DFT results

Q: What does HSE06 hybrid DFT give for a divacancy (V2) in silicon (charge -1, spin 1/2, about Cs symmetry, nucleus: Si with 4 Si at 2.36 to 2.37 Å, 3.9 Å from the atom with the most spin, mean of 2 alike) (remark: the ground state is unsure; may not be the lowest state of this charge; may be spin-contaminated; not the lowest state that a search found; the isotropic part lacks core polarization)?
A: The isotropic hyperfine constant a(²⁹Si) is -24.0 MHz and the anisotropic ²⁹Si hyperfine constant b (A∥ = a + 2b) is -3.76 MHz.

Q: What does ωB97X-D3(BJ) give for gaseous BEt2Cl (name: chlorodiethylborane)?
A: The net atomic charge of boron in the Hirshfeld scheme is 0.19 e, the Hirshfeld charge of each ethyl fragment is -0.04 e and the net atomic charge of chlorine in the Hirshfeld scheme is -0.10 e.

Task: estimate the r2SCAN on r2SCAN+rVV10 geometries result for a Mo atom (in Cl3MoO; bonded to O and 3 Cl, and to O of the surface) of the adsorbed product of the step O-H* + MoOCl4 → O-MoOCl3* + HCl on α-cristobalite SiO2(101) with 4.9 single silanols per nm² (coverage 0.61 per nm²) (remark: the product may have lower forms).
Answer: ground-state q_Bader(Mo) 2.51 e

Task: estimate the PBE0-D3(BJ) result for the gas-phase reaction CH3CH(OH)CH2NCH2 → CH3CHCHNCH2 + H2O (remark: the same calculation in ωB97M-V missed its lab check on main-group barriers).
Answer: ΔH‡(298 K), single step 247.2 kJ/mol and transition-state entropy relative to reactants at 298 K and 1 bar, one step 3 J/(mol K)

Task: estimate the rev-vdW-DF2 result for AlCp adsorbed on Al/Ni-terminated NiAl(110) (remark: this method missed its lab check).
Answer: formation energy (against AlCp(g)) -2.35 eV and formation energy referenced to solid Al and gas-phase CH4 and H2 4.37 eV

Q: What does LAK on r2SCAN geometries give for an H atom (neighbours Zn at 1.73 Å (which has 4 O), Ga at 1.74 Å (4 O); nearest O at 2.52 and 2.57 Å) at an O vacancy holding one H (charge -1; as H on metal; the missing O was bonded to 2 In, 1 Ga and 1 Zn; nearest metals Zn at 1.8 Å, In at 1.8 Å, Zn at 2.5 Å, In at 2.7 Å and In at 3.5 Å) in a-In–Ga–Zn–O with cation ratio In:Ga:Zn = 4:1:1 (remark: such values missed their lab check, which had only other elements; a learned potential made the glass; it may ionize in a larger cell; metals trap two of the electrons, and in HSE06 such forms are almost never as stable as charge +1)?
A: The ²H quadrupole coupling constant C_Q is 0.053 MHz and the electric-field-gradient (EFG) asymmetry η is 0.33.

Q: What does RPBE on r2SCAN geometries give for copper incorporated on the nitrogen sublattice in ditungsten nitride (space group I4_1/amd) (remark: not checked against measurements; the host's order may not be its lowest)?
A: The defect formation energy of dissolved Cu, chemical potentials set by bulk Cu and N2 is 4.06 eV.

Q: What does transition-state theory on optB88-vdW//r2SCAN+rVV10 give for the reaction [C6H17NSi2]H* + Hf(NMe2)4 → [C6H17NSi2]Hf(NMe2)3* + HNMe2 (Hf(NMe2)4 = tetrakis(dimethylamido)hafnium) at a full inhibitor layer of hexamethyldisilazane (bound by SiMe3(NHSiMe3) → Si2C6H18N* + ½ H2; 2.0 per nm²) on bare W(110) surface (1.48 nm² cell, gas at 10 Pa) (remark: not checked against measurements; with estimated vibrations)?
A: The Arrhenius activation energy of the surface reaction starting from the adsorbed state at 250 °C is 0.56 eV, the log10 of the surface reaction rate constant relative to the adsorbed state, k in s⁻¹, T = 250 °C is 3.1, the log k_b (base 10, backward reaction, s⁻¹) at 250 °C is 4.7 and the log10 of the reaction probability at 250 °C is -9.4.

Task: estimate the DD-PBE0 on HSE06 geometries result for iron incorporated on the silicon sublattice in sinoite (disilicon dinitride oxide) (charge 0, spin 2, about C1 symmetry, nucleus: Si with 1 O at 1.62 Å and 3 N at 1.72 to 1.73 Å, 3.14 Å from the atom with the most spin).
Answer: Voronoi atomic spin population ρ 0.010 electrons

Q: What does PBEsol + Boltzmann transport with a constant mean free path give for LuNiSn4 (space group Cmmm) (r2SCAN structure, axes a < c < b) (remark: not checked against measurements)?
A: The orbital contribution to the transverse MR ratio (3-axis avg., B·λ = 100 T·nm) is 6.2 %, the orbital contribution to the transverse MR ratio (3-axis avg., B·λ = 1000 T·nm) is 120 %, the orbital magnetoresistance with field parallel to current (average of three axes, B times mean free path = 100 T nm) is 2.7 % and the orbital magnetoresistance with field parallel to current (average of three axes, B times mean free path = 1000 T nm) is 27 %.

Task: estimate the ωB97M-V/SMD//B3LYP-D4 with no outer waters result for [MoO3(H3SiO4)]⁻ dissolved in water (tetrahedral, singlet, ligand bound by 1 O, protonated at O ×3; ligand, in any protonation state: silicate).
Answer: Mo–O(ligand) Wiberg bond index 0.66 and Mo–O(oxo) WBI 1.50

Q: What does ωB97M-V//ωB97X-D3(BJ) give for the gas-phase ion-pair dissociation e⁻ + RuOBr4 → RuOBr3⁺ + Br⁻ + e⁻ (remark: not checked against measurements)?
A: The thermochemical onset at 0 K is 7.22 eV.

Task: estimate the transition-state theory on r2SCAN+rVV10 result for the etch step (*N)2(*NH)SiF + HF(g) → (*N)2SiF2···*NH2 (HF adding across the Si-N back bond (to *NH); biaxially strained by -2%) on β-Si3N4(0001) with 6.0 NH2 and 6.0 NH per nm² (1.44 nm² cell) (remark: this method missed its lab check on barriers; a lower path may exist).
Answer: log10 of the elementary-step rate per free surface site in s⁻¹ from the gas at p = 1 Torr and T = 25 °C -10.0, log10 of the elementary-step rate per free surface site in s⁻¹ from the gas at p = 1 Torr and T = 250 °C -4.7, log10 of the elementary-step rate per free surface site in s⁻¹ from the gas at p = 1 Torr and T = 600 °C -1.9, log10 of the rate constant in s⁻¹ for reaction from the adsorbed state at 25 °C -8.5, log10 of the rate constant in s⁻¹ for reaction from the adsorbed state at 250 °C 0.2 and log10 of the rate constant in s⁻¹ for reaction from the adsorbed state at 600 °C 4.7

Task: estimate the HSE06 + Boltzmann transport with a constant relaxation time result for Au2Ba (space group P6/mmm) (r2SCAN structure) (remark: the same calculation in r2SCAN missed its lab check on Hall coefficients for a constant mean free path).
Answer: 295 K ordinary Hall coeff. (low field, B along a, − for electrons, + for holes) -4.88 ×10⁻¹⁰ m³/C, low-field ordinary Hall coefficient R_H at 295 K for B ∥ c -1.74 ×10⁻¹⁰ m³/C and ordinary Hall effect (OHE) coefficient averaged over orientations at 295 K (weak field, negative for electrons) -3.84 ×10⁻¹⁰ m³/C

Q: What does r2SCAN+rVV10 give for perovskite (SrTiO3)_4 containing 1 Ti-site In and 1 O-site F (lowest arrangement found, stress-free, space group P1) (remark: not checked against measurements)?
A: The maximum O displacement from the ideal position is 0.56 Å and the maximum F displacement from the ideal position is 0.48 Å.

Q: What does ωB97X-D3(BJ) give for gaseous SnH(NMe2)⁺ (doublet, cation of: (dimethylamido)hydridotin)?
A: The net atomic charge of tin in the Hirshfeld scheme is 0.67 e, the charge from Hirshfeld population analysis on the lone H bound to the central Sn is -0.09 e, the Hirshfeld partial charge of the N(CH3)2 ligand is 0.42 e, the integrated spin density on the Sn atom (Hirshfeld partitioning) is 0.04, the Hirshfeld ρ_s of the terminal H at the central Sn is 0.03 and the spin population (Hirshfeld) on N(CH3)2 is 0.93.

Task: estimate the HSE06 on r2SCAN geometries result for an O atom (of a hydroxyl; neighbours Zn at 2.09 Å (which has 4 O), In at 2.32 Å (5 O); H at 0.975 Å; 0.98 Å from the defect) at an O vacancy holding two H (charge +2; as one H on metal and a hydroxyl; the missing O was bonded to 3 In and 1 Zn; nearest metals Zn at 1.9 Å, In at 2.0 Å, In at 2.3 Å, In at 2.9 Å and Zn at 3.7 Å) in amorphous In-Ga-Zn oxide (In:Ga:Zn = 1:1:2) (remark: such values missed their lab check; a learned potential made the glass).
Answer: electric quadrupole coupling constant C_Q of the O-17 nucleus -5.62 MHz and electric-field-gradient (EFG) asymmetry η 0.89

Q: What does harmonic transition-state theory on RPBE//rev-vdW-DF2 give for the reaction SiH2I2* → SiHI2* + H* on Si-terminated CoSi2(111) precovered with 16.1 Si per nm² (1.12 nm² cell)?
A: The log₁₀(k_−1/s⁻¹), reverse step, per site with θ = 1 for each reacting adsorbate, T = 300 °C is 2.0 and the log10 of the reactive uptake coefficient per gas-surface collision at T = 300 °C is -10.9.

Task: estimate the harmonic transition-state theory on rev-vdW-DF2 result for the reaction Ta(NH3)* → Ta* + NH3* on N-terminated ε-TaN(10-11) (remark: this method missed its lab check on barriers).
Answer: decadic logarithm of the forward rate coefficient in s⁻¹ at 200 °C 0.5, decadic logarithm of the forward rate coefficient in s⁻¹ at 300 °C 2.5, decadic logarithm of the forward rate coefficient in s⁻¹ at 400 °C 3.9 and log₁₀(k_−1/s⁻¹), reverse step, per site with θ = 1 for each reacting adsorbate, T = 300 °C 3.0

Task: estimate the r2SCAN meta-GGA result for an O atom (neighbours Ga at 1.92 Å (which has 5 O), In at 2.08 Å (4 O), In at 2.10 Å (4 O); 2.61 Å from the defect) at interstitial H (charge -1; as H on metal; nearest metals Zn at 1.6 Å, In at 2.1 Å, Zn at 2.1 Å, Ga at 3.0 Å and In at 3.2 Å) in underdense amorphous InGaZnO4 of density 4.75 g/cm³ (remark: such values missed their lab check; a learned potential made the glass; usually not the lowest form at this charge).
Answer: electric quadrupole coupling constant C_Q of the O-17 nucleus 5.12 MHz and electric-field-gradient (EFG) asymmetry η 0.12

Task: estimate the r2SCAN+rVV10//rev-vdW-DF2 result for the dissociation of adsorbed BH2Br into adsorbed BHBr and H on Mo(110) (remark: not checked against measurements).
Answer: energy change of the surface reaction, each species adsorbed on its own -0.07 eV

Q: What does HSE06 hybrid DFT give for phosphorus incorporated on the aluminum sublattice in Al3N4Y (space group Cm) (an ordered alloy, on the 2a site with 4 N neighbours at a mean 1.96 Å) (remark: this charge state isn't settled)?
A: The nearest-neighbour P–N distance, charge state -3 is 1.77 Å, the off-center distance of the P dopant, charge state -3 is 0.80 Å, the nearest-neighbour P–N distance, charge state -4 is 1.86 Å and the off-center distance of the P dopant, charge state -4 is 0.92 Å.

Task: estimate the r2SCAN+rVV10 result for scandium-doped wurtzite GaN (12.5% of cation sites) (stress-free, one quasi-random Ga42Sc6N48 cell, uniform polarization reversal through the layered hexagonal structure) (remark: not checked against measurements).
Answer: polarization switching barrier 373.2 meV per formula unit and E_reversed − E_initial (dopants fixed in place) 0.7 meV per formula unit

Q: What does PBE0-D3(BJ)/SMD//B3LYP-D4 give for the aqueous reaction HF + Si(OH)3(SnH3) → SiF(OH)3 + SnH4 (undissociated molecules at 1 mol/L in pure water, no explicit solvent) (remark: checked against only a few measurements; the continuum hydrates HF too weakly)?
A: The change in Gibbs energy on reaction at 25 °C is -124.8 kJ/mol.